Calculated properties

crystal  space group  system  method  remark  result
C₃H₂₀N₄S₁₀  Fmm2  -  B1WC  -  computed direct gap E_g,dir 2.552 eV
MgCd₄Zn₂Te₇  Imm2  uniaxial strain ∥ [100]: -1%  hybrid DFT (HSE06)  -  computed direct gap E_g,dir 1.806 eV
ZnIn2SnSb4  Amm2  -  BLYP  doubtful: it includes the strain energy of another functional's geometry  configurational energy (I4̄2m ordering taken as zero) 8.548 meV atom⁻¹
Hf₂V₆SiGe₃  C2  -  DFT (r2SCAN)  doubtful: two programs disagree under PBEsol  extinction coefficient k at 589 nm 3.283